amorphous Al2O3 with 7.2 F per nm², surface O atom (bonded to 3 Al; 2.3 Å below the surface's top heavy atom) by r2SCAN+rVV10 (remark: one small patch, and a learned potential made the glass; the surface is metastable, as it has a lower form) -> shortest O–Al bond 1.77 Å, largest bond length d(O–Al) 1.87 Å